| crystal | space group | system | theory | work function [eV] |
|---|---|---|---|---|
| Ti4CN3 | R-3m | (11-20) surface, 7.5 Å thick film | DFT-LDA | 3.68 |
| Pt2Ni3 | - | (100)-oriented film, roughly 8 Å in thickness, corresponding to a {211} face of the cubic parent | GGA-PBE | 5.24 |